Calculated properties

We ran r2SCAN on a Pd_Ni center in barium nickelate (BaNiO₃) [P6₃mc, hexagonal] (1-in-6 replacement) (remark: doubtful) and found that its calculated widest gap near the Fermi level is 1.637 eV and its calculated gap between filled and empty levels is 1.637 eV.
When a neutral Y vacancy in YSc7 [Fm-3m] (32-atom cell, Y-rich) is calculated with OFR2 (remark: doubtful: it includes the strain energy of another functional's geometry), the defect formation energy is 2.16 eV.
We ran HSE06 on Y6In2CO [Fm-3m] and found that its density of states within about 0.4 eV of the Fermi level is 0.365 states/eV per atom.
When a (11-20)-oriented surface of MgCdZn₃Te₅ [R3m, rhombohedral] (slab thickness = 8.8 Å) is calculated with AM05, the ionization energy is 5.34 eV.
We ran HSE06 on WRu₂Si [P4/mmm, tetragonal] (remark: doubtful: it includes the strain energy of another functional's geometry) and found that its energy of formation is -0.47 eV/atom.
We ran WC on a (100)-oriented surface of Mg₂Cd₃Se₂Te₃ [I-4m2, tetragonal] (slab thickness = 8.9 Å) (remark: doubtful: it includes the strain energy of another functional's geometry) and found that its surface energy is 0.35 J/m2.
When a Ga_Zn center (site 2 of 3) in ScHf₂Zn₉ [C2/m, monoclinic] (1-in-27 replacement) is calculated with r2SCAN, the lattice constant a is 8.976 Å, the lattice constant b is 5.180 Å, the lattice constant c is 8.716 Å, the mean distance from the doped site to its 6 nearest neighbours is 2.581 Å and the change in volume per atom is 0.267 %.
When a neutral V_In center (site 2 of 2) in ordered In₀.₃₇₅Ga₀.₆₂₅P [Pmm2, orthorhombic] (32-atom supercell, elemental reference states) is calculated with PBEsol, the defect formation energy is 3.66 eV.